formula; case; functional; remark; C_Q(¹⁷O) [MHz]
amorphous InGaZnO4; "O atom (bonded to 1 In and 2 Ga; 3.62 Å from the defect) at interstitial H (charge -1; as a hydroxyl; nearest metals Zn at 2.3 Å, Zn at 2.5 Å, Ga at 2.6 Å, Zn at 2.6 Å and Ga at 2.7 Å)"; HSE06 on r2SCAN geometries; "such values missed their lab check; a learned potential made the glass; metals trap two of the electrons, and in HSE06 such forms are almost never as stable as charge +1"; 6.02